Q: What does r2SCAN on HSE06 geometries give for a defect pair of a F dopant on a N site and a Ga monovacancy (FN–VGa) in wurtzite gallium nitride (charge +1, spin 1, about Cs symmetry, nucleus: Ga with 4 N at 1.93 to 1.95 Å, 1.93 Å from the atom with the most spin, mean of 2 alike) (remark: the ground state is unsure; the isotropic part lacks core polarization; in a test radical the isotropic part was over 25% off the all-electron value)?
A: The ⁶⁹Ga isotropic hyperfine coupling is -51.2 MHz and the dipolar hyperfine coupling T(⁶⁹Ga) (A∥ = A_iso + 2T) is 0.56 MHz.

Task: estimate the DD-PBE0 on HSE06 geometries result for a defect pair of a F dopant on an O site and a Ga monovacancy (FO–VGa) in beta-gallium oxide (charge -1, spin 1/2, on the Ga site with 4 O at a mean 1.84 Å and the O site with 3 Ga at a mean 1.91 Å, about Cs symmetry, nucleus: Ga with 6 O at 1.91 to 2.09 Å, 1.97 Å from the atom with the most spin, mean of 2 alike) (remark: the isotropic part lacks core polarization).
Answer: ⁶⁹Ga isotropic hyperfine coupling -85.1 MHz and dipolar hyperfine coupling T(⁶⁹Ga) (A∥ = A_iso + 2T) -0.73 MHz